Ga1 In1 S1 Se1, Ge$_{Ga}$ in a sheet, on 1 of 9 sublattice sites; HSE06 (remark: doubtful: the k-mesh, or the interpolation on it, may be too coarse); theoretical widest gap near the Fermi level: 1.103 eV; net spin moment of the cell: 1 μB; largest spin moment on one atom: 0.169 μB
Al2 Ga1 In1 N8 Sc4 (space group P2/m), Zn$_{Al}$, on 1 of 4 sublattice sites; PET-OMAD-S (machine-learned potential); substitution energy: 3.06 eV
C2 Nb1 Si1 (space group P6$_3$mc); PET-OMAD-S (machine-learned potential); elastic constant C44: 43.19 GPa
Al3 Na7 O8 (space group P$\bar{1}$), V$_{Na}^{0}$ (site 7 of 7), vs. pure elements, 36 atoms/cell; SevenNet-l3i5 (machine-learned potential); formation energy: 2.61 eV
Ca1 O6 Sr1 Ti2 (space group I$\bar{4}$2m), Bi$_{Ca}$, on 1 of 4 sublattice sites; r2SCAN+D3(BJ) (remark: doubtful); net spin moment of the cell: 0.474 μB; largest spin moment on one atom: 0.046 μB
CoAuSi2 (space group Pmn21); PET-OMat-S (machine-learned potential); shear modulus (Hill average): 28.78 GPa; Young's modulus (Hill average): 80.94 GPa
Bi1 O8 Sb1 V2 (space group P422); PET-OMAD-S (machine-learned potential) (remark: doubtful: the cell and its end members may not have kept one structure); energy of mixing from BiVO4 and SbVO4 in the P4/nbm structure: 1.764 meV/atom
CaF2-type NiSi$_2$(111) surface, 15.6 Å thick; rev-vdW-DF2; work function: 4.83 eV; vs experiment: NiSi2 (Fm-3m): work function 5.03 eV
Pb1 S2 Se2 Sn3 (space group P4/mmm); r2SCAN; formation energy: -0.45 eV/atom
Mo2 S1 Se2 Te1 (space group P3m1), Mo$_{Se}^{0}$ (site 2 of 2), simulation box of 24 atoms; rev-vdW-DF2; net spin moment of the cell: 2 μB; largest spin moment on one atom: 1.495 μB
Co1 Si1 Ti1(100) surface (space group Pnma), 9.1 Å thick; PET-OMat-S (machine-learned potential); surface energy: 2.55 J/m2
KYS2 (space group R-3m), (11-20) surface, 6.1 Å film; HSE06; ionization energy: 4.84 eV